Crystal; Symmetry; System; Functional; Remark; Result
TiAg₂Al₉; #123; neutral Al monovacancy (VAl) (site 2 of 4), periodic cell with 48 atoms; DFT-r2SCAN; -; "mean outward shift of the defect site's first shell of neighbours -0.067 Å; largest shift of a host atom 0.204 Å"
MgPtPd₄; #65; -; DFT-PBEsol; -; elastic Debye temperature 317.3 K
Ba₂InSe₄; #11; -; DFT-HSE06; doubtful: it includes the strain energy of another functional's geometry; formation energy -1.5 eV/atom
Y₄ZnSe₃; #139; S substituting for Se (SSe) (site 1 of 2), site fraction 1/12; DFT-r2SCAN; -; "lattice constant a 5.780 Å; lattice constant c 11.53 Å; mean distance from the doped site to its 6 nearest neighbours 2.842 Å; change in volume per atom -0.767 %"
Pd3Ni7; C2/m; -; PET-OMat-S (machine-learned potential); -; bulk modulus 189 GPa
TiHf2NbC4; R3m; -; PET-OMAD-S (machine-learned potential); without LO-TO splitting; highest zone-center phonon frequency 698 cm-1
AgTeI; #12; -; DFT-PBEsol; -; lowest optical phonon at the zone centre (negative if imaginary) 38.38 cm⁻¹
Cu3Au-type NbIr3; -; Bi substituting for Ir, 1 in 24; DFT-PBEsol; -; substitution energy 3.3 eV
Rh3Ga; Pm-3m; (111) surface, 8.8 Å film; HSE12s; -; work function 4.9 eV
In₄Sn; #125; (101) surface, 9.2 Å thick film; SG4; -; calculated band gap 0.0 eV
CuIn₂AsTe₂; #119; -; HSE12; -; calculated smallest direct gap 0.888 eV
Ti3NbC2N2; Pm; neutral Nb-on-Ti antisite (site 2 of 4), 32-atom cell, from the pure elements; PET-OMat-S (machine-learned potential); -; formation energy 1.4 eV